First-principles data

1. Y5Tl4In (P4/mmm): DFT (r2SCAN) plasma frequency ωp 3.79 eV, √⟨v_F²⟩ 4.87 ×10⁵ m/s, product of electrical resistivity ρ and carrier mean free path λ 21.4 ×10⁻¹⁶ Ω m², lowest free-carrier plasma energy 3.07 eV, plasma frequency along the direction where it is highest 4.10 eV, product of bulk resistivity and mean free path (ρ0λ) along the optimal axis 18.5 ×10⁻¹⁶ Ω m²
2. Ir3Rh2Cr4 (#12): DFT (r2SCAN) Fermi-level DOS including spin-orbit effects 0.86 per eV per atom, SOC-corrected cohesive energy 5.03 eV per atom
3. Ag3InGa9 (C2/m): DFT (r2SCAN) plasma frequency ωp 6.10 eV, √⟨v_F²⟩ 8.86 ×10⁵ m/s, product of electrical resistivity ρ and carrier mean free path λ 12.6 ×10⁻¹⁶ Ω m², lowest free-carrier plasma energy 5.57 eV, plasma frequency along the direction where it is highest 6.63 eV, product of bulk resistivity and mean free path (ρ0λ) along the optimal axis 11.0 ×10⁻¹⁶ Ω m²
4. SrPd5Sb2 (Immm): DFT (r2SCAN) E_form -0.58 eV per atom
5. AgNTe2 (#65): r2SCAN+rVV10 400–700 nm absorption cross section per volume of a sphere in water in the small-particle limit 37 μm²/μm³, 700–1350 nm absorption cross section per volume of a sphere in water in the small-particle limit 4.9 μm²/μm³
6. PuLaK2Se4 (#10): r2SCAN+rVV10 onset of opposite-spin states below the top of the valence band 1.15 eV, opposite-spin CBM relative to the overall CBM 0.83 eV
7. SrCe5P6 (C2/m): r2SCAN+rVV10 electronic density of states at the Fermi level N(EF) 1.49 per eV per atom
8. AmAl3YbO7 (#35): DFT (r2SCAN) modulus of the Yb atomic spin moment with SO coupling 0.35 μ_B, modulus of the Am atomic spin moment with SO coupling 5.72 μ_B, total spin magnetic moment with spin-orbit coupling 5.96 μB per formula unit
9. Ca2TiVO6 (C2/m): r2SCAN+U ratio of bulk modulus to shear modulus 2.04, longitudinal sound velocity 8.72 km s⁻¹, speed of sound (transverse waves) 4.75 km s⁻¹, mean sound speed 5.29 km s⁻¹, θD 708 K, κ_min 2.0 W m⁻¹ K⁻¹
10. Cs3Ca2USe6 (C2/m): r2SCAN+rVV10 shifted to the HSE06 gap calculated E_onset − Eg 0.38 eV, direct optical absorption onset E_onset at 10 μm⁻¹ 2.90 eV, α_direct at λ = 589 nm 0.00 per μm, ideal PCE at 0.5 μm absorber thickness (direct transitions only) 7.0 %
11. C6H4N2O5 (#19): r2SCAN+rVV10 calculated band gap Eg 2.30 eV
12. TiNi2Ga2 (Pmmn): DFT (r2SCAN) ⟨V_Bader⟩(Ti) 10.2 Å^3, ⟨V_Bader⟩(Ni) 14.6 Å^3, ⟨V_Bader⟩(Ga) 15.3 Å^3
13. RePuB2 (#62): DFT (r2SCAN) electronic density of states at the Fermi level N(EF) 0.75 per eV per atom
14. Ba8Pd2Pt3 (C2/m): DFT (r2SCAN) Fermi-level DOS including spin-orbit effects 0.40 per eV per atom
15. HfSe (P63/mmc): DFT (r2SCAN) reflectance at 450 nm 48 %, reflectance at 550 nm 47 %, reflectance at 633 nm 50 %, reflectance at 650 nm 51 %
16. MnCuP2O7 (#5): hybrid DFT (HSE06) calculated minimum direct band gap 2.21 eV
17. Nb2ZrBa3O9 (#164): hybrid DFT (HSE06) maximum absolute local magnetic moment on Nb (atomic-sphere integration) 0.36 μ_B
18. Pd4La2CaGe3 (#115): DFT (r2SCAN) E_form -0.85 eV per atom
19. Bi2Ti2O7 (Fd-3m): r2SCAN shifted to the HSE06 gap with spin–orbit coupling refractive index extrapolated to infinite wavelength 2.65, high-frequency dielectric constant ε∞ 7.00, 589 nm refractive index 2.83, Abbe number Vd 12, direct optical absorption onset E_onset at 1 μm⁻¹ 3.52 eV, calculated E_onset − Eg 0.04 eV
20. Hf2CuGa (Amm2): DFT (r2SCAN) absolute value of eQV_zz/h at the gallium nucleus 31.7 MHz, highest Ga NQR frequency 15.9 MHz
21. GaHf2Ge (#11): DFT (r2SCAN) Fermi-level DOS including spin-orbit effects 0.36 per eV per atom
22. Np2UK2Se6 (#12): r2SCAN+rVV10 atomic volume 32.4 Å³/atom
23. Bi2In2Sr (#194): r2SCAN+rVV10 G 20.1 GPa, elastic modulus (E) 51.1 GPa, Poisson's ratio (μ) 0.27, mass per unit volume 6.87 g/cm3, B 36.9 GPa, universal elastic anisotropy index 0.02
24. Mn3ZrP2 (#12): DFT (r2SCAN) electronic density of states at the Fermi level N(EF) 0.42 per eV per atom
25. TbPr2Rb3S6 (#12): r2SCAN+rVV10 shifted to the HSE06 gap refractive index at 589 nm normal to the ab plane 2.18, refractive index nb at 589 nm 2.31, refractive index n along [100] at λ = 589 nm 2.31
26. Au2SrSi2 (#129): DFT (r2SCAN) ħω_p (intraband, unscreened) 5.35 eV, lowest bare plasma energy over all polarisations 4.37 eV, lowest plasmon energy ħω_pl 13.29 eV, localised surface plasmon Q factor (−ε1/ε2) for 633 nm light 0.36, solar absorptance of an opaque sample 38 %, visible light transmittance of a 10 nm film 35 %
27. Ca2NpTcN5 (Cmc21): DFT (r2SCAN) E_form -1.02 eV per atom
28. InPbNa2Br5 (#36): r2SCAN+rVV10 occupation n_6s per Pb atom 2.0, DOS-weighted average of E − E_VBM over occupied Pb 6s states -6.78 eV, occupation n_6p per Pb atom 1.4, occupation n_5s per In atom 1.9, DOS-weighted average of E − E_VBM over occupied In 5s states -2.23 eV, occupation n_5p per In atom 0.9
29. Rh2CoLa8 (#12): DFT (r2SCAN) (remark: metallic, and in good metals electrons carry most of the heat) ratio of bulk modulus to shear modulus 2.19, longitudinal sound velocity 2.54 km s⁻¹, speed of sound (transverse waves) 1.35 km s⁻¹, mean sound speed 1.51 km s⁻¹, θD 143 K, κ_min 0.29 W m⁻¹ K⁻¹
30. TiYAs2 (#166): DFT (r2SCAN) Im ε_inter at ħω = 3 eV 14, Im ε_inter at ħω = 5 eV 9.6
31. MgPd3Al6 (P21/m): DFT (r2SCAN) atomic volume 16.5 Å³/atom
32. Ir4NiSc5 (#123): DFT (r2SCAN) plasma frequency ωp 3.76 eV, √⟨v_F²⟩ 5.41 ×10⁵ m/s, product of electrical resistivity ρ and carrier mean free path λ 20.7 ×10⁻¹⁶ Ω m², lowest free-carrier plasma energy 3.61 eV, plasma frequency along the direction where it is highest 4.06 eV, product of bulk resistivity and mean free path (ρ0λ) along the optimal axis 19.7 ×10⁻¹⁶ Ω m²